According to DFT-r2SCAN, sodium cadmium germanide (NaCdGe) [Imm2, orthorhombic] has an ε″ (interband, 3 eV) of 23 and an ε″ (interband, 5 eV) of 4.8.

At the DFT-r2SCAN level, CaAu₄Al₂ intermetallic [I4/mmm, tetragonal] shows an ε″ (interband, 0.5 eV) of 74, an ε″ (interband, 0.75 eV) of 49, an ε″ (interband, 1 eV) of 40, an ε″ (interband, 1.25 eV) of 29, an ε″ (interband, 1.5 eV) of 27 and an ε″ (interband, 2 eV) of 18.

According to DFT-r2SCAN, AgAu₄ZnAl₂ intermetallic [R3̄m, rhombohedral] has an ε″ (interband, 0.5 eV) of 22, an ε″ (interband, 0.75 eV) of 21, an ε″ (interband, 1 eV) of 16, an ε″ (interband, 1.25 eV) of 13, an ε″ (interband, 1.5 eV) of 17 and an ε″ (interband, 2 eV) of 19.

According to DFT-r2SCAN, barium titanium copper arsenide (BaTiCuAs₂) [I4̄m2, tetragonal] has an ε″ (interband, 3 eV) of 11 and an ε″ (interband, 5 eV) of 9.8.